Computed values

EAM (force field) gives W2Mo5 [C2/m] a B0 of 297 GPa. DFT (PBE) gives YScIn2N4 [Pmm2] a B0 of 164 GPa. PET-OMat-S (machine-learned potential) gives Zn2CdHg3S3Te3 [Cm] a B0 of 43 GPa. SevenNet-0 (machine-learned potential) predicts that Co3Pd2 [C2/m] has a B0 of 169 GPa. PET-OMAD-S+D3(BJ) (machine-learned potential) gives W2Mo2Te3SSe4 [Pm] a B0 of 72 GPa. WC gives Pb4SeS3 [Pm-3m] a B0 of 60 GPa. DFT (PBEsol) predicts that CoPt3Ni2 [P4/mmm] has a B0 of 252 GPa. DFT (PBEsol) gives Al3InSb3As [R3m] a B0 of 54 GPa. MACE-MPA-0 (machine-learned potential) gives CaZnMn4Se8 [F-43m] (remark: not the ground state) a B0 of 56 GPa. DFT (PBE) predicts that ZnCd3O4 [Pm-3m] has a B0 of 133 GPa. GFN1-xTB (tight binding) predicts that In3P2As [Cm] has a B0 of 62 GPa. DFT (PBEsol) gives AlIn2GaAs2Sb2 [Pmm2] a B0 of 54 GPa. MACE-MPA-0 (machine-learned potential) gives zinc-blende silver iodide a B0 of 25 GPa. When it is measured, the bulk modulus is 24.3 GPa (cubic ZnS type, mean cation polyhedral modulus, equals crystal's by symmetry). PET-OMat-S (machine-learned potential) gives Ir4Pd [C2/m] a B0 of 285 GPa. PET-OMAD-S (machine-learned potential) gives LiB2C4 [Amm2] a B0 of 112 GPa. MACE-MPA-0 (machine-learned potential) predicts that GePbSi2C3Sn [Pm] has a B0 of 102 GPa. SevenNet-0 (machine-learned potential) gives SnSi2GeO8 [Pm] a B0 of 245 GPa. PET-MAD-S 1.6 (machine-learned potential) gives Na2SbPN4 [I-4] a B0 of 90 GPa. DFT (PBE) predicts that HfTi2Si3C6 [P31m] has a B0 of 173 GPa. DFT (PBEsol) gives SnSi3 [P3m1] a B0 of 73 GPa. PET-OMat-S (machine-learned potential) predicts that Al2GaB3N6 [Cm] has a B0 of 237 GPa. PBEsol+D3(BJ) gives Suzuki-type Na6CdCl8 a B0 of 26 GPa. PET-OMat-S (machine-learned potential) gives Ti3AlCrN5 [Cm] a B0 of 242 GPa. DFT-LDA gives Al2In2AsSb3 [Amm2] a B0 of 54 GPa. PET-MAD-S 1.6 (machine-learned potential) gives rock-salt sodium fluoride a B0 of 54 GPa. In experiments on it, the bulk modulus is 48 GPa (rocksalt, adiabatic). optB88-vdW gives WMoTe4 [Pmmn] a B0 of 38 GPa. MACE-MPA-0 (machine-learned potential) gives Al6N4AsP [Cm] a B0 of 145 GPa. DFT (PBE) predicts that Pd (palladium) [Fm-3m] has a B0 of 169 GPa. In the lab, it shows a bulk modulus of 180.8 GPa (298 K, isothermal). DFT (PBEsol) gives In2GaPAs2 [Cm] a B0 of 63 GPa. MACE-MPA-0 (machine-learned potential) gives Mg2TiSiO6 [R3] a B0 of 184 GPa. DFT (PBEsol) predicts that Ga2Al3P3As2 [Cm] has a B0 of 80 GPa. MACE-MPA-0 (machine-learned potential) predicts that In4GaSb5 [I-4m2] has a B0 of 42 GPa.